DFT results

Within harmonic transition-state theory on RPBE//rev-vdW-DF2, the conversion of adsorbed NH3 and adsorbed iodine into adsorbed NH2 and adsorbed HI on Co/Si-terminated CoSi(100) is found to have a lg(k_f/s⁻¹) at 200 °C, site-normalised, unit coverages of -1.7, a lg(k_f/s⁻¹) at 300 °C, site-normalised, unit coverages of 0.8, a lg(k_f/s⁻¹) at 400 °C, site-normalised, unit coverages of 2.5 and a log₁₀(k_−1/s⁻¹), reverse step, per site with θ = 1 for each reacting adsorbate, T = 300 °C of 9.7.
the bond scission of adsorbed CH2OH that gives HCHO* and H* on molybdenum (111) was studied in harmonic transition-state theory on optB88-vdW//rev-vdW-DF2 (remark: the same calculation in rev-vdW-DF2 missed its lab check on barriers), where its log₁₀ of the forward rate constant k_f (s⁻¹) at 200 °C equals 9.6, its log₁₀ of the forward rate constant k_f (s⁻¹) at 300 °C equals 10.2, its log₁₀ of the forward rate constant k_f (s⁻¹) at 400 °C equals 10.7 and its log₁₀(k_−1/s⁻¹), reverse step, per site with θ = 1 for each reacting adsorbate, T = 300 °C equals 0.7.